We ran r2SCAN meta-GGA on Ga5AlN2As4 in Cm (+1.5% uniaxial strain along [001]) and found that its N(E) within ~0.4 eV of EF is 0.025 states/eV per atom, its strain energy is 1.917 meV atom⁻¹ and its longitudinal stress in uniaxial tension (+) or compression (−) is 2.213 GPa. When Cd3Pb4S3Se4 in R3m (on the lattice of Mg3Pb4S3Se4) is calculated with r2SCAN meta-GGA, the calculated smallest valence-to-conduction band gap at the same k-point is 1.063 eV. We ran r2SCAN meta-GGA on BaTi2AlO6 in Cm (+2% uniaxial strain along [001]) and found that its first-shell Ba bond distance (max.) is 2.637 Å and its average lateral strain is -0.545 %. We ran PET-OMat-S (machine-learned potential) on Mo2Ir3Co3 in Pm and found that its shear modulus (VRH average) is 139.8 GPa, its VRH Young's modulus is 357.8 GPa, its Poisson's ratio (Voigt–Reuss–Hill average) is 0.279, its polycrystalline longitudinal elastic wave velocity vl is 5.548 km s⁻¹, its transverse sound velocity vt of the polycrystalline aggregate is 3.070 km s⁻¹ and its Debye temperature ΘD from the average sound velocity is 430.6 K. We ran r2SCAN meta-GGA on ordered MnSi0.5Ge0.5 in P2_1 (+1.6% biaxial strain in the (001) plane) (remark: doubtful) and found that its strain energy is 5.961 meV atom⁻¹ and its average in-plane stress (tensile positive) is 4.525 GPa. We ran r2SCAN+D3(BJ) on C5H11NO2 in P21/c (at 6 GPa) and found that its lattice constant a is 4.887 Å, its cell parameter along the b axis is 8.247 Å, its lattice constant c is 12.52 Å, its crystal density is 1.577 g cm⁻³, its average nearest-neighbor distance is 1.121 Å and its shortest N nearest-neighbour distance is 1.011 Å. We ran AM05 on HfZrPt2Pd4 in P4/mmm (+1.6% biaxial strain in the (110) plane) (remark: doubtful: the average over energy may be far from the value at the Fermi level itself, and can even change the other way) and found that its N(E) within ~0.2 eV of EF is 0.295 states/eV per atom. When Cu4Zn2SiGeSe6Te2 in Pm is calculated with BLYP, the calculated energy gap is 0.00 eV.